DFT results

W₇Ta (space group Cmmm)
functional: EAM (force field)
remark: without LO-TO splitting
highest Γ-point phonon frequency: 229 1/cm

TaMoIr2Co4 (space group Amm2)
functional: GGA-PBEsol
remark: without LO-TO splitting
highest Γ-point phonon frequency: 283 1/cm

Nb4B2GeSe (space group P-6m2)
functional: MACE-MPA-0 (machine-learned potential)
remark: without LO-TO splitting
highest Γ-point phonon frequency: 441 1/cm

CrMn₈ (space group I4/mmm)
functional: PET-OMat-S (machine-learned potential)
remark: without LO-TO splitting
highest Γ-point phonon frequency: 257 1/cm